{"formula": "YRuSi", "sg": "P4/nmm", "xc": "HSE06 hybrid DFT", "E_f [eV per atom]": -1.00}
{"formula": "TeS2", "sg": "R-3m", "case": "-3% biaxial strain in the (0001) plane, other dimensions held", "xc": "rVV10", "strain energy per atom [meV per atom]": 17.69, "mean biaxial stress (tension positive) [GPa]": -3.929}
{"formula": "HfPdAl2", "sg": "P4/mmm", "case": "on the lattice of HfPdGa2", "xc": "N12", "lowest optical phonon frequency at Γ (imaginary shown as negative) [cm-1]": 138.4}
{"formula": "NiZnAl", "sg": "P4₂/mmc", "case": "constrained to the NiZnGa lattice", "xc": "r2SCAN meta-GGA", "theoretical bandgap [eV]": 0.00}
{"formula": "MgMn2P2", "sg": "P-3m1", "xc": "GGA-PBEsol", "DOS within ~0.2 eV of E_F [states/eV per atom]": 0.689, "spin polarisation in the vicinity of the Fermi level [%]": -35.26, "G_H [GPa]": 41.10, "Hill-averaged Young's modulus [GPa]": 109.9, "single-crystal elastic constant C11 [GPa]": 202.5, "single-crystal elastic constant C12 [GPa]": 138.2}
{"formula": "LaCuGa₂Al₄", "sg": "P4/mmm", "case": "constrained to the LaAuGa₂Al₄ lattice", "xc": "GGA-PBEsol", "phonon-limited basal-plane resistivity at 300 K [micro-ohm cm]": 21.45, "phonon-induced electrical resistivity in the c direction at 300 K [micro-ohm cm]": 32.01, "electron-phonon coupling constant λ": 0.319, "mean free path l_e of conduction electrons at 300 K [nm]": 10.11}
{"formula": "ordered Sc₀.₅In₀.₅N", "sg": "I4₁/amd", "case": "(001) biaxial strain, ε = +1.5%", "xc": "MN15", "theoretical bandgap [eV]": 4.11}
{"formula": "B₆Sb₅P", "sg": "P31m", "case": "[112̄0]–[0001] shear strain: +4.5%", "xc": "r2SCAN meta-GGA", "remark": "doubtful", "static dielectric constant κ": 11.1}